DFT results

When Fe3In2S2 (R-3m) is calculated with DFT (r2SCAN), the volume is 17.1 Å^3/atom. We ran DFT (r2SCAN) on NbW (Fd-3m) and found that its volume is 16.7 Å^3/atom.